InP (F-43m), ordered alloy with Mg on 1 of 8 In sites, neutral In7MgP8 cell of symmetry F-43m, in tension along [111], other stresses relaxed by HSE06 on r2SCAN geometries (remark: on a coarse k-mesh that may miss the band edges) -> band gap (from the highest filled to the lowest empty level, so zero if the guest adds carriers, at r2SCAN's highest stress) 0.00 eV
cadmium selenide CdSe (#186), hexagonal wurtzite by DFT (r2SCAN) (remark: on a k-mesh that may miss the band edges) -> calculated band gap 1.09 eV [measured: CdSe (phase not stated): band gap = 1.7 eV (bulk macrocrystals)]